Task: estimate the DFT (PBEsol) result for Ti on Si's site in a stack of amorphous HfO2 and amorphous SiO2 between TiN(001) electrodes with 1.7 more O per nm² (2.8 Å from the electrode's outer plane at interface 2 (with the amorphous SiO2), at a site bonded to 4 O, 8.6×10¹³ per cm²) (remark: one site in one model; only its sign was checked against measurements).
Answer: change in the barrier to electrons at the gate electrode (positive when the effective work function goes up) 0.09 eV

Q: What does DFT (PBEsol) give for the H_O substitution in the TiN(001)/amorphous ZrO2/TiN(001) sandwich containing 5.2 extra O per nm² (interface 1, 1.9 Å from the electrode's outermost plane, site bonded to 1 Ti and 2 Zr, 8.6×10¹³ /cm²) (remark: one site in one model; includes a wider rearrangement of the stack; only its sign was checked against measurements)?
A: The change in the barrier to electrons at the gate electrode (positive when the effective work function goes up) is -0.13 eV.

Task: estimate the LAK result for F doping on the O site in an amorphous HfO2 capacitor stack with Ru(0001) electrodes on both sides (3-fold Hf-coordinated site in a-HfO2, 4.0 Å from the electrode's outermost plane at interface 1, 10.5×10¹³ cm⁻²) (remark: one site in one model; the defect moves or rebonds away from this site; only its sign was checked against measurements).
Answer: change in the barrier to electrons at the gate electrode (positive when the effective work function goes up) -0.06 eV

Task: estimate the hybrid DFT (HSE06) result for oxygen vacancy in TiN(001)/monoclinic HfO2(010)/TiN(001) capacitor stack with 7.5 nm⁻² of additional oxygen (in monoclinic HfO2, 4.5 Å from the outermost electrode layer at interface 2, site with 4 Hf nearest neighbours, areal density 9.4×10¹³ cm⁻²) (remark: one site in one model; includes a wider rearrangement of the stack; only its sign was checked against measurements).
Answer: change in the barrier to electrons at the gate electrode (positive when the effective work function goes up) -0.58 eV